First-principles data

[PET-OMat-S (machine-learned potential)] cubic CaYAgCu in F4̄3m, neutral point defect Ca_Y, supercell size: 32 atoms, reference: pure elements: formation energy = 0.02 eV
[vdW-DF2] trigonal ordered Mg₀.₈₇₅Zn₀.₁₂₅ in P3m1, neutral point defect V_Mg (site 3 of 3), 72 atoms per supercell: D(E) averaged from about 0.4 eV below to about 0.4 eV above EF = 0.378 states/eV per atom
[DFT-PBEsol] trigonal TaNbC in P3m1, point defect Sc_Nb (site 4 of 5), 20% Sc substitution: D(E) averaged from about 0.4 eV below to about 0.4 eV above EF = 0.505 states/eV per atom
[DFT (LDA)] tetragonal Ir₂CuZn₅ in I4/mmm, point defect Pd_Ir, substituted fraction x = 1/8: D(E) averaged from about 0.4 eV below to about 0.4 eV above EF = 0.356 states/eV per atom
[WC] orthorhombic Sr₅Cu₃ in Fmmm, point defect Mn_Cu (8-fold site), substituted fraction x = 1/12 (remark: doubtful: it includes the strain energy of another functional's geometry): substitution energy E_sub = 1.40 eV
[DFT-r2SCAN] tetragonal Sr₂AuAl₇ in P4mm, neutral point defect V_Al (site 4 of 5), 40 atoms per supercell: mean outward relaxation of the nearest neighbours around the defect = -0.018 Å, largest displacement of a host atom = 0.174 Å
[DFT-r2SCAN] PbSnRu2O6 in R3, neutral Ru vacancy (site 1 of 2), 30-atom cell (remark: doubtful: a reported test of magnetic order or of stability may not show what is said of it): largest displacement of a host atom = 1.424 Å
[DFT-PBEsol] tetragonal ordered Cs₁.₅K₀.₅TeCl₄I₂ in P4̄m2 (remark: doubtful: the cell and its end members may not have kept one structure): formation energy referenced to the I4/mmm phases of Cs₂TeCl₄I₂ and K₂TeCl₄I₂ = 1.970 meV/atom
[PBEsol+D3(BJ)] SC16 GaAs in Pa3̄, point defect C_As, 6.25% C substitution: calculated occupied-unoccupied gap = 0.000 eV
[r2SCAN+rVV10] hexagonal Fe₆Ge₂P in P6̄2m: total magnetic moment per atom = 1.41 μB per atom
[r2SCAN+D3(BJ)] rhombohedral TaNb₂WS₈ in R3m: a-axis lattice constant = 3.288 Å, c-axis length = 72.86 Å
[DFT-r2SCAN] tetragonal GeSe₂ in I4̄2d, point defect Mo_Ge, substituted fraction x = 1/10: substitution energy E_sub = 0.65 eV